DFT results

## magnesium zinc sulfide MgZn₅S₆ [P3m1, trigonal]
PBEsol+U results
calculated band gap: 2.8 eV

## zinc indate [Pnma, orthorhombic], at 4.5 GPa
HSE06@PBE results
calculated band gap: 2.2 eV